First-principles data

Mg₄PdBi, thin film exposing the (001) face, around 10 Å in thickness, indices relative to the ordered structure's axes, outermost Mg exchanged for In / DFT-r2SCAN / work function: 3.8 eV
AgCu₆ (110) [Immm], 10.5-Å-thick slab / DFT (LDA) / work function: 5.1 eV
Mn2Ni4Zn3 [C2/m], (110) surface, 9.9 Å film / DFT (LDA) / work function: 4.0 eV
PdAgSn₂ (112̄0) [P3̄m1], 10.4-Å-thick slab / mBEEF / work function: 4.6 eV